Computed values

When the (0001) face of Ca3Ag2Al7 in R-3m (half a plane of Al termination above Ca) is calculated with DFT (r2SCAN), the surface relaxation Δz of the outer Al atoms (relative to the slab center, outward positive) is -0.15 Å.

When the (100) face of copper hydroxyfluoride (Cu(OH)F) in P2_1/c (H termination above F) is calculated with r2SCAN+rVV10, the surface relaxation Δz of the outer H atoms (relative to the slab center, outward positive) is 0.00 Å.

When a La_Al-v_Al pair in α-aluminum oxide is calculated with PBE0 (remark: La_Al–v_Al(0) can rearrange into a lower defect; the host may rearrange around La_Al–v_Al(0); La_Al–v_Al can rearrange into a lower defect), the charge-state transition level (-/0) referenced to the VBM is 2.44 eV.

When the (001) surface of AlF3 in Cmcm (ending in half a plane of F over F and Al, from the bulk band edges) is calculated with hybrid DFT (HSE06), the electron affinity (EA) is 2.99 eV.

We ran r2SCAN with HSE06 band edges on a v_Sn center in Mg2SnGeN4 in Pmn2_1 (remark: further charges may be stable) and found that its E_ZPL (hole capture, initial charge +1) is 1.51 eV, its reorganisation energy λ for hole capture by a centre of charge +1 is 0.88 eV, its average vibrational quantum for hole capture by a center of charge +1 is 43 meV, its Huang–Rhys factor (lower bound) for hole capture in the +1 charge state is 20.4, its classical nonradiative hole-trapping barrier (defect charge +1 before capture) is 0.11 eV and its emission maximum assuming radiative hole capture by a center of charge +1 is 0.63 eV.

We ran r2SCAN with HSE06 band edges on a Sb_Ge center in GeSi3O8 in P3_221 and found that its number of unpaired electrons (q = +1) is 0.00, its number of unpaired electrons (q = 0) is 1 and its number of unpaired electrons (q = -1) is 0.00.

We ran r2SCAN+rVV10 with HSE06 band edges on a H_i center in Bi6WO12 in R-3 (in the growth regime where the defect forms most readily) and found that its formation energy (charge +1, Fermi level at VBM) is -1.29 eV and its formation energy (charge -1, Fermi level at VBM) is 4.22 eV.

We ran r2SCAN with HSE06 band edges on a Si_As center in Ta4Co5As5 in I-4 (8g (0.09, 0.21, 0.75)) (remark: further charges may be stable) and found that its emission FWHM at room temperature for electron capture in charge state 0 is 0.30 eV.

When the (001) surface of LaP7 in P21/c (ending in P over P, P and P, from the bulk band edges) is calculated with DFT (r2SCAN), the ionization energy is 5.64 eV.

We ran DFT (r2SCAN) on dilute-limit Pd incorporation in C14 Laves phase TiFe2 (remark: it replaces Fe) and found that its solution energy at the solubility limit is 0.74 eV, its ΔV is 5.0 Å³ per solute atom and its solute magnetic moment is 0.2 μB.

We ran r2SCAN with HSE06 band edges on a F_O center in AlV3O9 in C2/c (at (0.17, 0.04, 0.85), Wyckoff 8f) (remark: further charges may be stable) and found that its E_ZPL (hole capture, initial charge 0) is 2.78 eV, its reorganisation energy λ for hole capture by a centre of charge 0 is 0.68 eV, its average vibrational quantum for hole capture by a center of charge 0 is 104 meV, its Huang–Rhys factor (lower bound) for hole capture in the 0 charge state is 6.6, its classical nonradiative hole-trapping barrier (defect charge 0 before capture) is 1.60 eV and its emission maximum assuming radiative hole capture by a center of charge 0 is 2.09 eV.

When Ho vacancy in HoPdBi in F-43m is calculated with r2SCAN with HSE06 band edges (remark: 4f levels left out), the charge-state transition level (-/0) referenced to the VBM is 0.01 eV, the charge-state transition level (-/0) under the CBM is 0.13 eV, the charge-state transition level (2-/-) referenced to the VBM is 0.03 eV, the charge-state transition level (2-/-) under the CBM is 0.11 eV, the charge-state transition level (3-/2-) referenced to the VBM is 0.07 eV and the charge-state transition level (3-/2-) under the CBM is 0.07 eV.